Computed values

Within PBE0-D3(BJ)//ωB97X-D3(BJ), the gas-phase DEA channel MnI(CO) + e⁻ → MnI⁻ + CO (remark: not checked against measurements) is found to have a thermochemical threshold Eth(0 K) of -0.61 eV.

Within RPBE//rev-vdW-DF2, SiClN(CH3)2 adsorbed on Si-terminated Mo3Si(110) (remark: the same calculation in rev-vdW-DF2 missed its lab check) is found to have a ΔE_form against gas-phase CH4, NH3, SiH4, HCl and H2 of 0.82 eV.

The reaction Ru(EtCp)2 → C14H17Ru* + H* (by C-H scission; Ru(EtCp)2 = bis(ethylcyclopentadienyl)ruthenium) at a full inhibitor layer of acetylacetone (enol) (bound by Hacac → C5H7O2* + ½ H2; 2.5 per nm²) on clean ruthenium (0001) surface (1.57 nm² slab cell, gas phase at 10 Pa) was studied in transition-state theory on r2SCAN+rVV10 (remark: not checked against measurements; assumes that the H is carried off; from a constrained structure, not a true saddle; the inhibitors move aside, over an unknown barrier; with estimated vibrations), where its log10 of the net turnover frequency in s⁻¹ at 150 °C, neglecting competing reactions equals 1.0, its log10 of the net turnover frequency in s⁻¹ at 250 °C, neglecting competing reactions equals 0.5 and its log10 of the net turnover frequency in s⁻¹ at 350 °C, neglecting competing reactions equals 0.2.

Within GGA-PBEsol, tetragonal HfO2 (P42/nmc) (relaxed lattice, no epitaxial constraint) (remark: not checked against measurements) is found to have an average ion-clamped dielectric constant ε∞ of 5.18.

A Si atom (in C3H9Si; bonded to 3 C, and to N of the surface) of the adsorbed product of the step N-H* + SiMe3(NMe2) → N-SiMe3* + HNMe2 on silicon (100) surface (2×1) whose dimers each carry one hydrogen atom and one NH2 group, with all the groups on the same side of the row (adsorbed at a surface density of 0.85 × 10¹⁴ per cm²) was studied in r2SCAN+rVV10 (remark: the product may have lower forms), where its shortest Si–C bond equals 1.87 angstrom, its maximum bond distance r_max(Si–C) equals 1.88 angstrom, its r(Si_ads–N_surf) equals 1.73 angstrom and its z − z(top heavy atom of the adsorbate-free surface) equals 1.4 angstrom.

A C atom (in C10H8Co; bonded to 2 C and Co, and to 2 Ru of the surface; one of 2 alike) of reacted CoCp2 (split into C10H8Co (on Ru) and 2 × H (on Ru)) on pristine RuAl (110) facet (adsorbed at a surface density of 1.00 × 10¹⁴ per cm²) was studied in r2SCAN on r2SCAN+rVV10 geometries (remark: other products may be lower), where its ground-state partial charge on C from Bader analysis equals -0.30 e, its Bader charge of C with the core hole (hole charge included) equals -1.06 e and its screening electrons gained by the adsorbate with the core hole (Bader count, which overstates charge transfer) equals 0.91.

Within optB88-vdW//r2SCAN+rVV10, tricarbonyl(1,3-cyclohexadiene)ruthenium adsorbed on a full inhibitor layer of butylphosphonic acid (bound by BuPO3H2 → PC4H10O3* + ½ H2; 5.6 per nm²) on TiN(100) (clean surface) (surface cell area 1.78 nm²) (remark: not checked against measurements; its electronic state is in doubt) is found to have an adsorption energy for molecular (undissociated) adsorption, negative if favorable of -0.49 eV.

Within r2SCAN meta-GGA, a Ga atom (bonded to 4 O; 2.82 Å from the defect) at interstitial H (charge -1; as a hydroxyl; nearest metals Ga at 2.5 Å, In at 2.7 Å, Ga at 2.8 Å, In at 3.1 Å and Ga at 3.3 Å) in amorphous In-Ga oxide (In:Ga = 1:1) (remark: not checked against measurements; a learned potential made the glass; it may ionize in a larger cell; metals trap two of the electrons, and in HSE06 such forms are almost never as stable as charge +1; includes a lasting rearrangement of the glass; without the cell's charged background, about 0.2 eV higher per unit of positive charge; with the core hole its sign may differ) is found to have an initial-state ΔBE(Ga 1s) vs. the Ga mean in the defect-free film of -0.05 eV and an initial-state contribution to the Ga 1s binding energy shift, referenced to the same atom with no defect present of 0.01 eV.

An In atom (bonded to 5 O; 2.81 Å from the defect) at interstitial H (charge -1; as H on metal; nearest metals Zn at 1.7 Å, In at 1.8 Å, In at 2.8 Å, Ga at 3.3 Å and Zn at 3.5 Å) in a-InGaZnO4 cooled at a rate of 3 × 10¹² K/s was studied in r2SCAN meta-GGA (remark: not checked against measurements; a learned potential made the glass; usually not the lowest form at this charge; without the cell's charged background, about 0.2 eV higher per unit of positive charge; with the core hole its sign may differ), where its initial-state ΔBE(In 1s) vs. the In mean in the defect-free film equals 0.37 eV and its initial-state contribution to the In 1s binding energy shift, referenced to the same atom with no defect present equals -0.14 eV.

Within PBEsol on HSE06 geometries, the H(i) defect in zincblende GaP [F-43m] (charge 0, spin 1/2, about C3v symmetry, nucleus: P with 4 Ga at 2.36 to 2.37 Å, 2.37 Å from the atom with the most spin, mean of 3 alike) (remark: this charge is never the stable one; the isotropic part lacks core polarization; in a test radical the isotropic part was over 25% off the all-electron value) is found to have an A_iso(³¹P) of 68.3 MHz and an axial hyperfine parameter b of phosphorus-31 (with A∥ = a + 2b) of 11.4 MHz.

Within HSE06 hybrid DFT, H_i near the HfO2/SiO2/Si0.75Ge0.25(001) interface (Si0.75Ge0.25 strained to Si) (0.6 Å into the amorphous SiO2 from interface 4, the lower (001) face of Si0.75Ge0.25 against SiO2, bonded to 2 Si at charge +1, bonded to 1 Si at charge -1) (remark: one site in one model; its depth differs with its charge) is found to have a total spin magnetisation in charge state +1 of 0.00 Bohr magnetons, a nearest-neighbour distance of the H atom (H–Si), q = +1 of 1.578 angstrom and an intrinsic atomic orbital (IAO) partial charge of H in charge state +1 of -0.11 e.

Within r2SCAN+rVV10 on rev-vdW-DF2 geometries, an ordered monolayer of the thiol C4H10S (R-SH → RS* + H*, R = butyl, H* on a surface anion) on clean (-111) surface of monoclinic ZrO2 (packing density 4.51 molecules/nm², 2 per supercell) (remark: this kind of calculation missed its lab check; such changes were mostly too negative; protons moved, so the layer isn't quite the equation's product) is found to have a work function change upon coating (vacuum level shift, no band bending) of -0.75 eV.

Within B3LYP-D4/C-PCM, the aqueous oxidation of the Si-H bond of SiH(SiH3)2-H (a cluster model of silicon) by H2O2 with HCl (3 further explicit waters, etchant at 1 mol/L, its parts already together, one-step oxidation) (remark: this method missed its lab check) is found to have a Gibbs free energy rise ΔG (25 °C, between the two barrier-defining points of ωB97M-V) of 115.6 kJ/mol.

Interstitial N next to interstitial O in 4H-SiC [P63mc] (4H polytype, charge 0, spin 1/2, about Cs symmetry, nucleus: Si with 1 N at 1.72 Å and 3 C at 1.84 to 1.88 Å, 1.72 Å from the atom with the most spin) was studied in DD-PBE0 on HSE06 geometries (remark: this charge is never the stable one; the isotropic part lacks core polarization), where its ²⁹Si isotropic hyperfine coupling constant equals 12.2 MHz and its A_dip(²⁹Si) (A∥ = A_iso + 2A_dip) equals -0.10 MHz.

the decomposition of surface-bound SiI3N(CH3)2 to surface-bound N(CH3)2 and SiI3 on silicon-terminated tetragonal MoSi2(112) was studied in r2SCAN+rVV10//rev-vdW-DF2 (remark: the same calculation in rev-vdW-DF2 missed its lab check; only an estimate, as no saddle converged; further bonds break past the saddle), where its forward activation barrier from the adsorbed reactant equals 0.83 eV and its transition-state energy relative to the gas-phase reactant equals -0.38 eV.

The Si(i) defect in tetragonal perovskite BaTiO3 was studied in r2SCAN meta-GGA (remark: the perfect host is probably unstable at 0 K), where its Bader charge of the Si atom in charge state +4 equals 3.18 e.